[r2SCAN] S at the Σ7 (321)[-111] symmetric tilt grain boundary in bcc Mo, interstitial, 1.08 solute atoms per nm²: d_min(S-Mo) = 2.31 angstrom, S solute Bader net charge = -1.21 e, normal expansion relative to the clean grain boundary = 0.14 angstrom